Computed values

GeSSe (P3m1); rev-vdW-DF2; bulk elastic modulus 35 GPa
InGaAsSb (R3m); PW91; lowest zone-centre optic mode frequency (negative when imaginary) 43.46 cm-1
Sr2RuBiO6 (P4/mmm); PBE; formation energy from the elements -1.7 eV per atom
Co2PtSi6 (No. 71); SevenNet-l3i5 (machine-learned potential); formation energy from the elements -0.5 eV per atom
TiV2MoN4 (P-3m1), P-3m1 order with 9% unlike pairs; TPSS (remark: doubtful: it includes the strain energy of another functional's geometry); configurational energy relative to the ordered P3m1 structure containing 9% unlike pairs 4.130 meV/atom
Cs2AgAlCl6 (Fm-3m); PBE; lowest zone-centre optic mode frequency (negative when imaginary) 43.88 cm-1
ZrHf2Se6 (No. 164), under biaxial strain of +2.4% in the (0001) plane; PBE0; computed VBM–CBM gap 1.6 eV
Sn2CuNi (No. 51); RPBE; mean density of states in a window of roughly ±0.2 eV centred on EF 0.475 states/eV per atom
Cd6STe5 (No. 115); PET-MAD-S 1.6 (machine-learned potential); Voigt–Reuss–Hill shear modulus 13.50 GPa; Young's modulus (Voigt–Reuss–Hill average) 36.46 GPa; second-order elastic constant C11 63.00 GPa; second-order elastic constant C12 23.82 GPa; second-order elastic constant C13 35.33 GPa; second-order elastic constant C33 50.42 GPa
HfSi3O8 (No. 5); PBE; V/N 18 Å3/atom
InEu3O (No. 221); PBE; formation energy from the elements -1.4 eV per atom
HgMn2Te3 (No. 119), ferromagnetic; r²SCAN; V/N 33 Å3/atom
ZnPbPSb (Pmm2); revPBE (remark: doubtful: it includes the strain energy of another functional's geometry); formation energy from the elements 0.1 eV per atom
Ga3InY2N6 (No. 157); PBEsol; V/N 14 Å3/atom
Ga3AlPBi3 (No. 8); PBE; crystallographic density Dx 6.206 g/cm^3; nearest-neighbor distance averaged over all atoms 2.587 Å; unit-cell edge length a 14.52 Å; cell parameter along the b axis 4.387 Å; unit-cell parameter c 7.625 Å; lattice angle β of the conventional cell 100.0 °
Al6Sb5As (No. 6), ε_[100] = -1.5%, uniaxial; LDA; harmonic mean of the directional hole effective masses 0.181 m_e